DFT results

formula & symmetry & system & theory & result \\
\hline
tetragonal WRh$_{2}$Al & P4/mmm & biaxial ε$_{∥}$ = +1%, (100) plane & DFT-PBEsol & DOS within ~0.2 eV of E$_{F}$ 0.336 states/eV per atom; mean magnitude of the group velocity on the Fermi surface 5.698 10⁵ m/s; energy relative to the unstrained structure 4.285 meV per atom; ⟨σ$_{∥}$⟩ (tension positive) 5.025 GPa \\
Al2BiSbO8 & Immm & - & DFT-r2SCAN & D$_{calc}$ 6.653 g/cm^3; average nearest-neighbor distance ⟨d$_{NN}$⟩ 1.935 angstrom; unit-cell edge length a 6.187 angstrom; unit cell dimension b 6.375 angstrom; unit-cell parameter c 6.488 angstrom; average of the 6 shortest interatomic distances from the Al site 1.931 angstrom \\